Computed values

Crystal & System & Theory & Remark & Result \\
\hline
Σ5 (310)[001] symmetric tilt coincidence-site-lattice boundary in CsCl-type RuAl with Ti occupying the Al site & substituting on the most open Al site, one solute atom per 0.84 nm² & r²SCAN & not checked against measurements & segregation energy from a substitutional site in bulk RuAl (negative if bound) 0.14 eV \\
Cl substituting for Al at the metastable form of the coincidence interface of RuAl(110) with O-terminated α-quartz SiO2(0001) & substituting on the most compressed Al site, one solute atom per 1.26 nm², matched at 10:6 surface cells, rotated by 0°, SiO2 strained by 1.1% and -1% & r²SCAN & not checked against measurements; an idealized interface, with no sites tried inside the SiO2; the partner has distorted; the clean interface may be only metastable; may not be fully relaxed; the host has moments that may be an artifact; the interface was relaxed in a higher electronic state & segregation energy from a substitutional site in bulk RuAl (negative if bound) -0.66 eV \\
Cu substituting for Ru at the RuAl(110)/Ti-terminated TiN(111) coincidence interface & substituting on the most open Ru site, one solute atom per 1.64 nm², matched at 13:21 surface cells, rotated by 11.3°, TiN strained by 1.7% and -1.2% & r²SCAN & not checked against measurements; an idealized interface, with no sites tried inside the TiN & segregation energy from a substitutional site in bulk RuAl (negative if bound) 0.53 eV \\
substitutional Al on the Ru site at the RuAl(110)/Ti(0001) coincidence interface & one antisite atom per 1.26 nm², matched at 10:18 surface cells, rotated by 5.3°, Ti strained by -2.2% and -4.2% & r²SCAN & not checked against measurements; an idealized interface, with no sites tried inside the Ti; a lower structure may exist; a lower, rearranged form isn't counted & segregation energy from a substitutional site in bulk RuAl (negative if bound) (most stable site) 0.11 eV \\